First-principles data

Task: estimate the RPBE on r²SCAN+rVV10 geometries result for lone niobium atom on a free-standing one-layer 1H-WSe₂ membrane with a top-side Se vacancy dimer (remark: the same calculation in r2SCAN+rVV10 missed its lab check; the top is a crossing of two electronic states).
Answer: energy relative to the free atom (at the transition state for passing through) -1.62 eV and energy relative to an adatom on the pristine sheet (at the transition state for passing through) -0.40 eV